[r²SCAN] NbV2Sn (Ama2, No. 40): total magnetic moment per atom = 0.25 μ_B/atom
[r²SCAN] Y6CuZn5 (Immm, No. 71): average atomic basin volume of yttrium from Bader analysis = 17.4 Å3, average atomic basin volume of copper from Bader analysis = 26.8 Å3, average atomic basin volume of zinc from Bader analysis = 27.4 Å3
[r2SCAN+SOC] calcium thioaluminate (Fddd, No. 70): SOC-induced valence-band spin splitting = 0.00 meV, valence-band spin-splitting coefficient α = 0.00 eV Å, magnitude of the conduction-band spin splitting = 0.00 meV, linear spin-splitting coefficient of the conduction band = 0.00 eV Å
[r2SCAN+SOC] K2HfS3 (Cmcm, No. 63): SOC-induced valence-band spin splitting = 0.00 meV, valence-band spin-splitting coefficient α = 0.00 eV Å, magnitude of the conduction-band spin splitting = 0.00 meV, linear spin-splitting coefficient of the conduction band = 0.00 eV Å